First-principles data

| Crystal | System | Method | Average Sb–O(hydroxide) bond length [Å] | Mean count of donated hydrogen bonds to outer-sphere water | ⟨nHB⟩ accepted from outer-shell waters |
|---|---|---|---|---|---|
| [Sb(OH)₄]⁻(aq) | seesaw, singlet | B3LYP-D4/C-PCM with 12 explicit outer waters | 2.126 | 3.7 | 6.7 |